## triclinic AuSbS₂ (P1̄, triclinic)
r²SCAN results
θ_D from elastic constants: 138.3 K

## monoclinic Y₂LaCs₃S₆ (Cm, monoclinic)
GGA-PBEsol results
θ_D from elastic constants: 245.2 K

## tetragonal Cs₄H₃F (I4/mmm, tetragonal)
GGA-PBEsol results
θ_D from elastic constants: 155.4 K

## In4GaAs5 (Imm2)
PET-OMat-S (machine-learned potential) results
θ_D from elastic constants: 245.9 K

## tetragonal ZnK₂MgH₂F₄ (I4/mmm, tetragonal)
PET-MAD-S 1.6 (machine-learned potential) results
θ_D from elastic constants: 448.3 K

## monoclinic Rb₄HIBr₂ (P2/m, monoclinic)
optB88-vdW results
θ_D from elastic constants: 139.5 K

## orthorhombic LiNaK₂SSe (Pmm2, orthorhombic)
vdW-DF-C09 results
θ_D from elastic constants: 278.5 K

## rhombohedral AlAuS₂ (R3̄m, rhombohedral)
GGA-PBEsol results
θ_D from elastic constants: 276.9 K